First-principles data

orthorhombic lutetium aluminum silicide (Lu2AlSi2) (space group #71), constrained to the Hf2AlSi2 lattice
functional: HSEsol
mean density of states in a window of roughly ±0.2 eV centred on EF: 0.357 states/eV per atom

tetragonal potassium calcium bismuth arsenide (K2Ca2BiAs) (space group #99), ε_biax = -0.75% in the (001) plane
functional: GGA-PBEsol
remark: doubtful
mean high-frequency relative permittivity: 6.585
directionally averaged long-wavelength refractive index: 2.566

tetragonal BiGaO2S (space group #99)
functional: RPA@r²SCAN
formation enthalpy: -1.41 eV/atom

orthorhombic ordered Mg0.5Hg0.5Te (space group #31)
functional: HSE
formation enthalpy: -0.58 eV/atom